Computed values

Q: What does GGA-PBEsol give for Pd3Hf5 (P4/mmm, No. 123)?
A: The average volume per atom is 18.6 A^3/atom.

Q: What does BEEF-vdW give for Zr3CoNi2Si3 (P-62m)?
A: The average volume per atom is 14.9 A^3/atom.

Task: estimate the r2SCAN+SOC result for Pt2SrB2N (I4/mmm, No. 139) (under an applied pressure of 5 GPa).
Answer: electronic DOS in a window of about ±0.2 eV centered on the Fermi energy 0.231 states/eV per atom

Q: What does GGA-PBEsol give for V5Mo (P-3m1) (-1.2% biaxial strain in the (0001) plane)?
A: The electronic DOS in a window of about ±0.2 eV centered on the Fermi energy is 1.429 states/eV per atom, the E(ε) − E(0) is 2.012 meV per atom and the direction-averaged in-plane stress σ_ip (positive for tension) is -2.083 GPa.

Q: What does r2SCAN+rVV10 give for BiLu2AsO8 (C2, No. 5) (-2.4% biaxial strain parallel to (001))?
A: The average volume per atom is 11.6 A^3/atom.

Task: estimate the rVV10 result for ZnSnSe2 (P6_3mc, No. 186).
Answer: heat of formation -0.43 eV atom⁻¹

Q: What does AK13 give for LiO2Cl (Cmcm, No. 63) (remark: doubtful)?
A: The hole conductivity effective mass (directional harmonic mean) is 5.297 m₀.

Q: What does GGA-PBEsol give for Fe5Mo (C2/m, No. 12)?
A: The theoretical energy band gap is 0.00 eV.

Q: What does AM05 give for Ga2CaBa5O2 (I4/mmm, No. 139)?
A: The theoretical energy band gap is 0.00 eV.

Task: estimate the GGA-PBEsol result for GaB2P3 (P3m1).
Answer: heat of formation -0.20 eV atom⁻¹

Q: What does HSE give for AlHg2 (P2_1/m, No. 11) (remark: doubtful: it relaxed to a cell whose proportions differ from the given one's by over 8%)?
A: The average volume per atom is 22.3 A^3/atom.

Task: estimate the HSE result for Hg2SnSiAs4 (I-42m).
Answer: compression modulus 62 GPa

Task: estimate the GGA-PBEsol result for Zn2Ru6Si3Ge (I4mm, No. 107).
Answer: heat of formation -0.43 eV atom⁻¹

Q: What does MACE-MPA-0 (machine-learned potential) give for AgNiCo (I4mm, No. 107)?
A: The heat of formation is 0.24 eV atom⁻¹.

Task: estimate the GGA-PBEsol result for Bi3ScAs4O16 (P2, No. 3).
Answer: heat of formation -1.57 eV atom⁻¹

Q: What does HLE17 give for AgCaSrSb (F-43m, No. 216)?
A: The theoretical energy band gap is 0.26 eV.

Task: estimate the r²SCAN result for RuWVTa (P4mm, No. 99) (-3% strain applied along the [110] axis).
Answer: theoretical energy band gap 0.00 eV

Q: What does MACE-MPA-0 (machine-learned potential) give for NiRu3 (Pmm2, No. 25)?
A: The compression modulus is 297 GPa.

In experiments on Co2MnGe (Fm-3m) at ambient pressure, the ordered moment is 3.61 μB (for Mn, spin moment, neutron scattering).
Q: What does r²SCAN give for L21 Co2MnGe (under an applied pressure of 10 GPa)?
A: The electronic DOS in a window of about ±0.2 eV centered on the Fermi energy is 0.291 states/eV per atom, the average Fermi velocity is 5.674 10⁵ m/s, the DOS spin polarization near E_F is 88.89 % and the largest local magnetic moment (spin contribution) is 3.177 μ_B.

Q: What does vdW-DF-C09 give for AlZn2Hg3 (Cmmm, No. 65) (remark: doubtful: it relaxed to a cell whose proportions differ from the given one's by over 8%)?
A: The theoretical energy band gap is 0.00 eV.

Q: What does HISS give for MgZrTiO5 (Cmc21) (at 4 GPa)?
A: The theoretical energy band gap is 5.88 eV.

Task: estimate the PET-OMat-S (machine-learned potential) result for MnV2Ti (Immm, No. 71).
Answer: average volume per atom 13.4 A^3/atom

Q: What does GGA-PBEsol give for Cd3Se2Te (P3m1, No. 156) (+1.5% biaxial strain parallel to (0001))?
A: The average volume per atom is 30.6 A^3/atom.

Q: What does BLYP give for Hg3CdMgS5 (R3m, No. 160)?
A: The heat of formation is -0.62 eV atom⁻¹.

Task: estimate the BLYP result for GaAlPBi (Pmm2, No. 25).
Answer: average volume per atom 28.4 A^3/atom

Task: estimate the rev-vdW-DF2 result for Te2P2Se (R-3m, No. 166).
Answer: heat of formation 0.09 eV atom⁻¹

Q: What does LDA give for RbNa2CuO2 (I4/mmm)?
A: The theoretical energy band gap is 1.51 eV.

Task: estimate the OFR2 result for SnAgHf4N2 (P-6m2, No. 187).
Answer: electronic DOS in a window of about ±0.2 eV centered on the Fermi energy 0.377 states/eV per atom

Q: What does r²SCAN give for Ga4NP3 (P-4m2, No. 115)?
A: The heat of formation is -0.40 eV atom⁻¹.

Task: estimate the r²SCAN result for PtNi3Fe2 (P4/mmm, No. 123).
Answer: second-order elastic constant C13 180.0 GPa, second-order elastic constant C33 266.2 GPa, second-order elastic constant C44 104.0 GPa, largest local magnetic moment (spin contribution) 3.069 μ_B, Poisson's ratio (Voigt–Reuss–Hill average) 0.344 and isotropic aggregate V_P 5.191 km/s

Task: estimate the GGA-PBEsol result for Ga2BaGe2 (I4/mmm, No. 139).
Answer: electronic DOS in a window of about ±0.2 eV centered on the Fermi energy 0.381 states/eV per atom, second-order elastic constant C11 56.19 GPa, second-order elastic constant C12 56.45 GPa, second-order elastic constant C13 43.27 GPa, second-order elastic constant C33 63.12 GPa and second-order elastic constant C44 9.41 GPa

Q: What does HSE give for Au4YMg3 (P4/mmm, No. 123) (in the Mg3YPd4 lattice)?
A: The theoretical energy band gap is 0.00 eV.